Computed values

rev-vdW-DF2 run on GeSi6C7 (space group R3m), at 4.5 gigapascals finished: volume = 10.7 Å³/atom
DFT (r2SCAN) run on zeta-niobium(V) oxide, +1.6% strain along the [010] axis, no transverse cell relaxation finished: hole mass (harmonic mean over directions) = 2.896 m_e